First-principles data

[HSE06, with r²SCAN's spin-orbit correction] TlMg2SbO6 (space group R-3): theoretical photodiode band gap = 3.10 eV
[r2SCAN meta-GGA] SnPtO4 (201) surface (space group #18): surface formation energy = 1.89 J/m²
[r²SCAN+rVV10] AlLiSiS4 (space group #82): ρ = 2.16 g/cm³, E_hull (compound itself excluded from the hull) = 2 meV per atom, cohesive energy (E_coh) = 4.37 eV atom⁻¹
[r²SCAN+U] BeFeSiO4 (space group R3): maximum local moment m_max = 3.36 Bohr magnetons, saturation magnetisation μ_0M_s = 0.00 T, ferromagnetic stabilization energy relative to the lowest competing magnetic order = -2 meV per magnetic atom